Simulation summary

Formula; Space group; Case; Functional; Remark; Result; experiment
Pb3SnO4; Pmm2; sheet, 1 layer; LDA; doubtful; electron affinity χ 2.68 eV; -
C1 Ge9 Sn2; Cm; -; PBEsol; -; volume per atom 22.3 Å^3/atom; -
Co1 Ni1 O2; R-3m; -; r²SCAN; -; theoretical band gap Eg 0.00 eV; -
MnP-type platinum silicide(001) surface; -; 5.9 Å film; PBEsol; -; electron work function 4.74 eV; PtSi (Pnma): work function = 5.4 eV (approximate mid-value of reported values)
Mg2 O3 Zn1(11-20) surface; P-3m1; 4.5 Å film; HSE06; -; theoretical band gap Eg 1.92 eV; -
ordered PbS0.4Se0.6(110) surface; C2/m; 16.4 Å film; LDA; doubtful: it includes the strain energy of another functional's geometry; γ_surf 0.58 J/m2; -
ZnCl2; Pna21; (010) surface, 7.8 Å film; HSE06@PBE; -; valence band maximum below the vacuum level 8.64 eV; -
ordered Ga0.25Al0.75Sb(11-20) surface; R3m; 8.8 Å film; LDA; -; theoretical direct band gap 1.187 eV; -